Calculated properties

[DFT (r2SCAN)] LaBa8 (space group I4/mmm, No. 139): magnetization = 0.024 T, spin polarisation P(EF) = 57 %